{"compound": "D022 VPd3", "system": "-2.4% (001) biaxial strain", "method": "GGA-PBEsol", "lattice constant a [Å]": 3.722, "cell length c [Å]": 7.932, "D_calc [g/cm³]": 11.19, "average distance from each atom to its closest neighbor [Å]": 2.632, "shortest bond length from V to its first coordination sphere [Å]": 2.632, "maximum first-shell V–neighbour separation r_max [Å]": 2.720, "measured": "unstrained VPd3 (D022, I4/mmm): a = 3.847, c = 7.753 Å"}
{"compound": "layered perovskite Li2SrTa2O7", "space_group": "I4/mmm", "system": "[001] axis strained uniaxially by +1.5%", "method": "GGA-PBE", "harmonic mean of the directional hole effective masses [m_0]": 1.645, "energy difference ΔE with respect to the unstrained lattice [meV/atom]": 0.555, "uniaxial stress (tension positive) [GPa]": 1.266}
{"compound": "AgAsF4", "space_group": "Cmmm", "method": "GGA-PBE", "average volume per atom [Å3/atom]": 16.8}
{"compound": "Pb6SeTe5", "space_group": "P-3m1", "system": "[11-20] axis strained uniaxially by -2%", "method": "GGA-PBEsol", "remark": "doubtful", "harmonic mean of the directional hole effective masses [m_0]": 0.101}